First-principles data

Crystal	Space group	System	Theory	Remark	Average outward breathing displacement of the defect's nearest neighbours [angstrom]	Maximum displacement of a host atom from its unrelaxed position [angstrom]
rock-salt NaCl	Fm-3m	neutral chlorine vacancy, supercell of 32 atoms	DFT (PBE)	-	0.035	0.035
RbBF4	Cmcm	neutral Rb vacancy, 36-atom cell	DFT (PBEsol)	-	0.061	0.205
GaAl6P7	Cm	neutral P vacancy (site 1 of 7), 42-atom cell	r2SCAN meta-GGA	-	-0.183	0.386
Ga3Li intermetallic	R-3m	neutral gallium antisite on the lithium site, 36-atom simulation cell, -1.6% equibiaxial strain parallel to (111)	DFT (PBE)	-	0.039	0.055
K2PdH4 (potassium palladium hydride)	I4/mmm	neutral palladium vacancy, supercell of 35 atoms	DFT (PBEsol)	-	0.720	1.611
RuRhAl2 intermetallic	Pm	neutral ruthenium vacancy (site 1 of 3), supercell of 24 atoms	DFT (PBE)	-	-0.016	0.030
ZrNbO4 (zirconium niobium oxide)	P-4m2	neutral niobium antisite on the zirconium site, supercell of 24 atoms	DFT-LDA	-	-0.033	0.123
InGaAl2Sb4 (indium gallium aluminum antimonide)	P3m1	neutral indium vacancy, supercell of 32 atoms	DFT (PBEsol)	-	-0.453	0.499
ordered TiSi0.5Ge0.5	P2/m	neutral silicon vacancy, supercell of 24 atoms	DFT (PBE)	-	-0.013	0.045
RuWN2 (ruthenium tungsten nitride)	P3m1	neutral ruthenium vacancy, supercell of 36 atoms	DFT (PBE)	-	0.207	0.228
GeBiSb3Te7	P3m1	neutral antimony vacancy (site 2 of 3), supercell of 36 atoms	rev-vdW-DF2	-	-0.030	0.193
ordered Si0.5Ge0.5	Cm	neutral germanium vacancy (site 1 of 5), supercell of 30 atoms	DFT (PBEsol)	-	-0.366	0.411
TiAl2 intermetallic	I4_1/amd	neutral titanium antisite on the aluminum site (next to 8 Al and 4 Ti), supercell of 24 atoms	DFT (PBE)	-	0.000	0.080
wolframite InTaO4	-	neutral indium vacancy, supercell of 24 atoms	r2SCAN meta-GGA	-	0.147	0.341
Fe2Co3 intermetallic	I4/mmm	neutral cobalt vacancy (8-fold site), supercell of 25 atoms	DFT (PBE)	-	-0.074	0.075
PbSnO3	R3c	neutral Sn-on-Pb antisite, 30-atom cell	DFT (PBEsol)	-	-0.038	0.055
Nb2CrB2 (niobium chromium boride)	P4/mbm	neutral chromium vacancy, supercell of 30 atoms	DFT (PBE)	-	-0.004	0.078
Mg3Mn2O5 (magnesium manganese oxide)	C2/m	neutral manganese antisite on the magnesium site (site 2 of 2), supercell of 30 atoms	DFT (PBEsol)	not the ground state	0.049	0.059
BaPbAl4Te8 (barium lead aluminum telluride)	P422	neutral aluminum vacancy (site 1 of 2), supercell of 28 atoms	DFT (PBE)	-	0.121	0.165
LiCuZr4S8	I-4m2	neutral Cu-on-S antisite (next to 1 Li and 3 Zr), 28-atom cell	DFT (PBE)	-	0.537	1.768
α-Si3N4	-	neutral silicon vacancy (site 2 of 2), supercell of 28 atoms	DFT (PBE)	doubtful: the cell, or its vacuum, may be too small for this result	0.362	0.841
BiSbSe2Te	R3m	neutral tellurium vacancy, supercell of 35 atoms	PBE+D3(BJ)	-	-0.136	0.383
ordered ZnS0.8Se0.2	Cm	neutral zinc vacancy (site 5 of 5), supercell of 30 atoms	DFT (PBEsol)	-	-0.053	0.118
NaLiTa2O6 (sodium lithium tantalum oxide)	R3	neutral lithium vacancy, supercell of 40 atoms	DFT (PBE)	-	0.118	0.153